{"compound": "Y3NiGa3Sn2", "space_group": "P-62m", "method": "PBEsol", "B0 [GPa]": 77}
{"compound": "hexagonal Mg₃Y₃Cu₂Ga", "space_group": "P6̄2m", "method": "PET-OMat-S (machine-learned potential)", "B0 [GPa]": 57}
{"compound": "monoclinic Sc₃NiZn₂", "space_group": "P2/m", "method": "MACE-MPA-0 (machine-learned potential)", "B0 [GPa]": 76}
{"compound": "rhombohedral Ru₃Co₂Ni₂", "space_group": "R3̄m", "method": "PBEsol", "B0 [GPa]": 264}